First-principles data

Compound; Symmetry; Method; Result
C7H14N4OS; P-1, triclinic; DFT-HSE06; "calculated minimum direct band gap 3.68 eV; calculated band gap with SOC 3.64 eV"
orthorhombic LaFeO3; Pnma; r2SCAN+U; "V_zz(La) -11.1 ×10²¹ V/m²; electric field gradient asymmetry η at the lanthanum nucleus 0.32; modulus of the lanthanum nuclear quadrupole coupling e²Qq/h 55.3 MHz; max. NQR freq. (La) 11.7 MHz; V_zz(Fe) -0.52 ×10²¹ V/m²; electric field gradient asymmetry η at the iron nucleus 0.54"